[r2SCAN+rVV10, from the Fermi surface] TaPb₄Se₂ (space group No. 164): mean plasma energy ħω_p = 5.58 eV
[r2SCAN, from the Fermi surface] Zr₂AsTe₂ (space group No. 166): mean plasma energy ħω_p = 3.69 eV
[r2SCAN+rVV10, from the Fermi surface] Y₃Pb₂Ge₃ (space group No. 63): mean plasma energy ħω_p = 3.73 eV
[r2SCAN+rVV10, from the Fermi surface] Cs₂NiP (space group No. 187): mean plasma energy ħω_p = 2.91 eV